Computed values

Q: What does DFT-PBEsol give for Cu4Ti3Si2 (P-62m)?
A: The volume is 13.3 Å³/atom.